Computed values

At the r2SCAN level, the point defect Sr$_{\mathrm{Ba}}$ in BaMgAg$_{2}$In$_{2}$ (C2/m) (1-in-4 replacement) shows a D(E) averaged from about 0.4 eV below to about 0.4 eV above E$_{F}$ of 0.456 states/eV per atom. At the r2SCAN level, the neutral point defect V$_{\mathrm{P}}$ (site 3 of 3) in Ca$_{2}$Cu$_{6}$P$_{5}$ (I4/mmm) (26 atoms per supercell) shows a D(E) averaged from about 0.4 eV below to about 0.4 eV above E$_{F}$ of 0.212 states/eV per atom. At the r2SCAN level, IrCu$_{8}$ (100) (I4/mmm) (7.6 Å thick film) shows a D(E) averaged from about 0.2 eV below to about 0.2 eV above E$_{F}$ of 0.433 states/eV per atom. According to TASK, MgZn$_{2}$S$_{2}$Te (100) (Imm2) (4.0 Å thick film) has a computed E$_{g}$ of 3.47 eV. According to AM05, scheelite-type YVO$_{4}$ (101) (I4$_{1}$/a) (9.1 Å thick film) has an electron affinity (EA) of 2.66 eV. According to SevenNet-l3i5 (machine-learned potential), MgNbCo$_{2}$ (P4/mmm) has a bulk modulus of 114 GPa. At the AM05 level, KAlSeS (C2) shows an energy at which optical absorption first reaches 10 per micrometre of 4.161 eV, a 589 nm reflectivity of 13.51 %, an optical constant n at 589 nm of 2.163, an optical constant k at λ = 589 nm of 0.000, an optical constant n at 193 nm of 2.388 and an optical constant k at λ = 193 nm of 1.643. At the TPSSh level, the point defect Se$_{\mathrm{Te}}$ (site 5 of 7) in Bi$_{2}$Sb$_{4}$S$_{2}$Te$_{7}$ (P3m1) (1-in-21 replacement) shows a computed largest energy gap near the Fermi level of 0.524 eV and a computed electronic gap between occupied and empty levels of 0.524 eV.